Computed values

antipolar orthorhombic Pbca Hf0.5Zr0.5O2 with cation fractions of 9.38% yttrium and 9.38% vanadium, stress-free, one quasi-random Hf13Zr13Y3V3O64 cell
functional: r²SCAN+rVV10
effective coordination number (ECN) of V: 5.1
mean V bond length: 1.900 Å
effective coordination number (ECN) of O: 3.3
mean O bond length: 2.107 Å